Computed values

GLLB-SC run on Zr3SiO8 (P-43m) finished: computed min. direct gap = 7.042 eV